DFT results

According to r²SCAN+rVV10, Ca4CoHf5Ti5TaO28 (space group #1) (remark: the magnetic order is undecided) has a maximum local moment m_max of 2.76 μ_B, a magnetization of 0.09 T and a ferromagnetic stabilization energy relative to the lowest competing magnetic order of 0.0 meV per magnetic atom. At the r2SCAN level, BePd2S3 (space group #119) shows a cell volume per atom of 17.4 Å^3/atom. According to r2SCAN, ZnBeO2 (space group #122) has a calculated band gap Eg of 3.37 eV. At the r²SCAN+rVV10 level, Te2Se (space group #12) shows a G of 15 GPa and a modulus of elasticity in tension of 41 GPa. At the r²SCAN+rVV10 level, Zr3C2Te (space group #194) shows a cell volume per atom of 16.3 Å^3/atom. At the r2SCAN level, CdAlSiAs3 (space group #9) shows a formation energy of -0.32 eV per atom. At the r²SCAN with the coupling to phonons level, Mg2B2O (space group #166) (spin-orbit: if heavy) shows a linear specific heat coefficient γel (r2SCAN, incl. any SOC correction) of 2.58 mJ/(mol K²). According to r²SCAN+rVV10, Rb4Mg3Hg3Te8 (space group #23) has a cell volume per atom of 35.7 Å^3/atom.